Calculated properties

According to HISS + transition-state theory with r2SCAN prefactors, interstitial hydrogen in low-density amorphous InGaZnO4 (5.53 g/cm³) (simulation cell of 168 atoms, sample ID 4) (remark: a learned potential made the glass; the activation energy is too high, to judge by measurements; corrected for the glass's own relaxation) has a log10 of the defect's diffusivity in cm²/s (charge +1, at 100 °C) of -22.0, a log10 of the defect's diffusivity in cm²/s (charge +1, at 200 °C) of -17.4, a log10 of the defect's diffusivity in cm²/s (charge +1, at 300 °C) of -14.4 and a log10 of the defect's diffusivity in cm²/s (charge +1, at 400 °C) of -12.3.